DFT results

Within r2SCAN, MgGeN2 (space group R-3m) (+3% biaxial strain in the (10-10) plane) (remark: without LO-TO splitting) is found to have a highest phonon wavenumber at q = 0 (without LO–TO splitting) of 665 cm^-1.
Within r2SCAN, TcRbF6 (space group Fm-3m, cubic) (remark: without LO-TO splitting) is found to have a highest phonon wavenumber at q = 0 (without LO–TO splitting) of 671 cm^-1.
ZnRuCa2O6 (space group I4/m, tetragonal) was studied in PBEsol (remark: without LO-TO splitting), where its highest phonon wavenumber at q = 0 (without LO–TO splitting) equals 742 cm^-1.
InAgCl3Br (space group P1, triclinic) was studied in LDA (remark: without LO-TO splitting), where its highest phonon wavenumber at q = 0 (without LO–TO splitting) equals 314 cm^-1.
Within r2SCAN+D3(BJ), AgCaTeI (space group R-3m, rhombohedral) (remark: without LO-TO splitting) is found to have a highest phonon wavenumber at q = 0 (without LO–TO splitting) of 218 cm^-1.
SnCuRuMg (space group F-43m, cubic) was studied in PET-OMat-S (machine-learned potential) (remark: without LO-TO splitting), where its highest phonon wavenumber at q = 0 (without LO–TO splitting) equals 264 cm^-1.
Zn3AuPd2 (space group P4/mmm, tetragonal) (at 5 GPa) was studied in r2SCAN (remark: without LO-TO splitting), where its highest phonon wavenumber at q = 0 (without LO–TO splitting) equals 212 cm^-1.
Within PBEsol, Au3Co (space group R-3m, rhombohedral) (remark: without LO-TO splitting) is found to have a highest phonon wavenumber at q = 0 (without LO–TO splitting) of 234 cm^-1.
Within HSEsol+SOC, SnLa2BaO6 (space group R3, rhombohedral) (in the SrLa2SnO6 lattice) (remark: without LO-TO splitting) is found to have a highest phonon wavenumber at q = 0 (without LO–TO splitting) of 640 cm^-1.
Within PBEsol, SrClBr (space group R-3m, rhombohedral) (in the BaClBr lattice) (remark: without LO-TO splitting) is found to have a highest phonon wavenumber at q = 0 (without LO–TO splitting) of 153 cm^-1.
Within PBEsol, Ca3SiO (space group Imma, orthorhombic) (remark: without LO-TO splitting) is found to have a highest phonon wavenumber at q = 0 (without LO–TO splitting) of 388 cm^-1.
In5GaAsPSb4 (space group Cm) was studied in PBEsol (remark: without LO-TO splitting), where its highest phonon wavenumber at q = 0 (without LO–TO splitting) equals 292 cm^-1.
Ga3PAsSb (space group Cm, monoclinic) was studied in r2SCAN (remark: without LO-TO splitting), where its highest phonon wavenumber at q = 0 (without LO–TO splitting) equals 353 cm^-1.
BiInTi6 (space group Pm-3, cubic) was studied in PBEsol (remark: without LO-TO splitting), where its highest phonon wavenumber at q = 0 (without LO–TO splitting) equals 308 cm^-1.
AlB2-type vanadium diboride (space group P6/mmm, hexagonal) was studied in r2SCAN (remark: without LO-TO splitting), where its highest phonon wavenumber at q = 0 (without LO–TO splitting) equals 935 cm^-1.
Within r2SCAN, Y2Sr2O5 (space group C2/m, monoclinic) (remark: without LO-TO splitting) is found to have a highest phonon wavenumber at q = 0 (without LO–TO splitting) of 532 cm^-1.